Calculated properties

r2SCAN shifted to the HSE06 gap gives orthorhombic Li2Nb(PO4)2 (Pnnm, #58) a theoretical blueshift of the absorption onset from the bandgap of 0.10 eV, a photon energy hν at the 10 per micron onset of direct absorption of 3.50 eV, an absorption coefficient at 589 nm from direct transitions of 0.00 per μm and a maximum theoretical PV efficiency for a 0.5-micrometer-thick absorber (direct absorption only) of 9.6 %.
r²SCAN gives Sr3Rh7Zn2 (R-3m) an intensity reflection coefficient at 450 nm of 60 %, an intensity reflection coefficient at 550 nm of 65 %, an intensity reflection coefficient at 633 nm of 68 % and an intensity reflection coefficient at 650 nm of 68 %.
r²SCAN predicts that hexagonal ScZr8 (P6/mmm, #191) has a shear elastic modulus of 56.1 GPa, a Young's modulus of 140 GPa, a Poisson ratio (ν) of 0.25, a theoretical density of 6.19 g/cm3, a bulk modulus under hydrostatic loading of 93.2 GPa and a universal anisotropic index of 0.28.
r²SCAN predicts that orthorhombic Rb2Au3Tl (Pmma, #51) has an average interband contribution to Im(ε) in the 800–2500 nm range of 20.
r²SCAN gives monoclinic La2Pt2Ga (C2/c, #15) a bare intraband plasma frequency ħω_p of 2.62 eV, a lowest of the three principal unscreened plasma energies of 2.45 eV, a ħω of the lowest plasmon of 12.40 eV, a negative of the ratio of the real to the imaginary part of the permittivity at 633 nm of 0.32, an αs (opaque sample) of 42 % and a T_lum (film thickness 10 nm) of 30 %.
r2SCAN+rVV10 predicts that monoclinic Al2SnBr8 (C2/m, #12) has a ΔE_hull of 18 meV per atom, an atomization energy per atom of 3.20 eV atom⁻¹, a theoretical density of 3.65 g/cm3 and a ΔHf (incl. SOC) of -1.117 eV atom⁻¹.
r2SCAN+rVV10 predicts that tetragonal ordered GaSb0.5P0.5 (P-4m2, #115) has a C11 of 136 GPa, a C12 of 22.8 GPa, a C13 of 48.5 GPa, a C33 of 113 GPa, a C44 of 53.4 GPa and a C66 of 30.7 GPa.
r2SCAN+rVV10 gives tetragonal LiLaBi2 (P4/nmm, #129) an average interband contribution to Im(ε) in the 800–2500 nm range of 9.2.
r²SCAN predicts that ZrPt7Ge2 (I4/mmm) has an interband imaginary permittivity ε″ at 3 eV of 19 and an interband imaginary permittivity ε″ at 5 eV of 10.
r2SCAN+rVV10 gives monoclinic La6Sb3As2Te (C2/m, #12) a C11 of 144 GPa, a C12 of 20.8 GPa, a C13 of 24.2 GPa, a C22 of 109 GPa, a C23 of 58.8 GPa and a C33 of 105 GPa.
r2SCAN+rVV10 predicts that tetragonal La8SnBi5 (I-4, #82) has a g(EF) of 0.66 per eV per atom.
r²SCAN predicts that rhombohedral Rb2AlTe3O12 (R-3m, #166) has a magnetization M of 0.1 μ_B/atom.